Crystal & Symmetry & System & Functional & Remark & Result & measured \\
\hline
ScPO4 & I-4 & +1.6% biaxial strain in the (001) plane & GGA-PBE & doubtful & hole mass (harmonic mean over directions) 2.033 m_e & - \\
trigonal SnGeSi$_2$O$_8$ & No. 143 & at 8 GPa & GGA-PBE & doubtful & hole mass (harmonic mean over directions) 1.080 m_e & - \\
trigonal selenium & No. 154 & -1% uniaxial strain along [0001] & optB88-vdW & - & hole mass (harmonic mean over directions) 0.302 m_e; energy relative to the unstrained cell 0.453 meV/atom; uniaxial stress, positive in tension -0.571 GPa & unstrained Se (trigonal, P3121): hole mass 1.4 m_e (density-of-states) \\
monoclinic magnesium metagermanate & No. 12 & - & optB88-vdW & - & hole mass (harmonic mean over directions) 3.008 m_e & - \\
MgZnSi2N4 & Pc & +2% biaxial strain in the (001) plane, other dimensions held & GGA-PBE & - & hole mass (harmonic mean over directions) 1.201 m_e; mean in-plane stress, positive in tension 7.960 GPa & - \\
rhombohedral Nb$_2$LiKO$_6$ & No. 160 & -1.6% biaxial strain in the (0001) plane & SCAN & doubtful & hole mass (harmonic mean over directions) 1.993 m_e & - \\
rhombohedral Zn$_3$HgCdS$_5$ & No. 160 & - & GGA-PBEsol & - & hole mass (harmonic mean over directions) 0.384 m_e & - \\
monoclinic KCsGe$_2$Br$_6$ & No. 6 & - & r2SCAN meta-GGA & doubtful & hole mass (harmonic mean over directions) 2.580 m_e & - \\